Calculated properties

Calculations on Na2PdNiH6 (space group P-3m1) with TPSS (remark: doubtful: it includes the strain energy of another functional's geometry) yield an E$_{form}$ of -0.11 eV per atom.
With PET-OMAD-S (machine-learned potential), we obtain for GaAl4As5 (space group I-4m2) an E$_{form}$ of -0.41 eV per atom.
With LDA, we obtain for KLiAgAs (space group R3m) (remark: doubtful: it includes the strain energy of another functional's geometry) an E$_{form}$ of -0.40 eV per atom.
Calculations on the hafnium niobium antimonide Hf$_{2}$NbSb (space group P4/mmm, No. 123) with PBEsol yield an E$_{form}$ of -0.37 eV per atom.
With PBEsol, we obtain for the zirconium nickel silicide ZrNi$_{2}$Si (space group P6$_{3}$/mmc, No. 194) an E$_{form}$ of -0.80 eV per atom.
Calculations on PbSnCdSe3 (space group P21/m) with optB86b-vdW (remark: doubtful: it includes the strain energy of another functional's geometry) yield an E$_{form}$ of -0.44 eV per atom.
Calculations on SrCaNI (space group P$\bar{6}$m2, No. 187) (P3m1 atomic arrangement with 0% mixed pairs) with r2SCAN yield an E$_{form}$ of -1.41 eV per atom.
With RPA@r2SCAN, we obtain for GaBi intermetallic (space group Pm$\bar{3}$m, No. 221) an E$_{form}$ of 0.17 eV per atom.